DFT results

[r2SCAN+D3(BJ)-ATM] H2Mg2O3 [P-3m1], -3% strain along the [11-20] axis, no transverse cell relaxation: calculated band gap Eg = 4.90 eV